[r2SCAN+rVV10] Cs2K5O2Br3 (space group I4/mmm): average electron effective mass = 0.40 mₑ
[r²SCAN] B3Ca4HoO10 (space group Cm, #8): average electron effective mass = 0.66 mₑ